{"formula": "YNbN2O", "sg": "Pmc21", "xc": "DFT-PBEsol", "ε(0)": 28.9}
{"formula": "SnGeN2", "sg": "Ima2", "xc": "r²SCAN+D3(BJ)", "ε(0)": 24.8}
{"formula": "K4CuAgSb2", "sg": "C2/m, #12", "xc": "DFT-PBEsol", "remark": "doubtful", "ε(0)": 12.3}
{"formula": "MgCdZn4O6", "sg": "C2/m", "xc": "DFT-PBEsol", "remark": "doubtful", "ε(0)": 33.9}
{"formula": "CaCdV2O7", "sg": "C2", "xc": "DFT-PBEsol", "ε(0)": 11.3}
{"formula": "CsK2OCl", "sg": "P4/mbm, #127", "xc": "DFT-PBEsol", "remark": "doubtful", "ε(0)": 17.8}
{"formula": "Fr3K2AgSb2", "sg": "R-3m", "xc": "DFT-PBEsol", "remark": "doubtful", "ε(0)": 15.8}
{"formula": "Sn3SiO8", "sg": "Immm, #71", "xc": "DFT-PBEsol", "ε(0)": 14.7}
{"formula": "Ga2Al3P4As", "sg": "Imm2, #44", "xc": "DFT-PBEsol", "ε(0)": 11.6}
{"formula": "BaMg2P2O8", "sg": "R-3, #148", "xc": "DFT-PBEsol", "ε(0)": 9.9}
{"formula": "Li2CdSiTe3Se", "sg": "Cm", "xc": "DFT-PBEsol", "remark": "doubtful", "ε(0)": 9.8}
{"formula": "Ti2N2S", "sg": "Cmc2_1, #36", "xc": "DFT-r2SCAN", "ε(0)": 14.0}
{"formula": "Cs3Rb2CuBiSb", "sg": "R3m, #160", "xc": "DFT-PBEsol", "remark": "doubtful", "ε(0)": 14.9}
{"formula": "Sc2AsPO8", "sg": "Amm2, #38", "xc": "DFT-PBEsol", "ε(0)": 12.7}
{"formula": "Zn6SnO8", "sg": "Fm-3m, #225", "xc": "DFT-PBEsol", "remark": "doubtful", "ε(0)": 21.5}
{"formula": "PdPtF8", "sg": "Imm2", "xc": "DFT-PBEsol", "remark": "doubtful", "ε(0)": 7.2}